{"compound": "densified non-crystalline SiO2", "system": "one CO2 molecule, at one supercell's bottleneck, ringed by 8 Si and 8 O atoms and centred 1.85 Å from the nearest atom of the empty host, with a closest C–O contact of 2.39 Å", "method": "rev-vdW-DF2 on r²SCAN+rVV10 geometries", "remark": "not checked against measurements; the glass is a bond-switching model", "barrier to permeation (highest point of the easiest path through the glass, relative to the free gas) [eV]": 2.24, "barrier to diffusion (highest point of the easiest path through the glass, relative to the lowest site) [eV]": 2.10}
{"compound": "organosilica glass (SiCOH) with Si:CH3 = 3:2 (model composition Si27C18O45H54)", "system": "one triplet O2 molecule, diffusion bottleneck in a single cell, its center 1.81 Å from the closest atom of the guest-free glass, closest contact d(O–H) = 2.43 Å", "method": "r²SCAN+rVV10", "remark": "not checked against measurements; the glass is a bond-switching model; the search can miss sites where the gas takes an electron or reacts; what the saddle joins is unconfirmed; the top is approximate, as no saddle converged", "barrier to permeation (highest point of the easiest path through the glass, relative to the free gas) [eV]": 0.11, "barrier to diffusion (highest point of the easiest path through the glass, relative to the lowest site) [eV]": 0.40, "zero-point correction to the barrier to permeation [eV]": 0.03}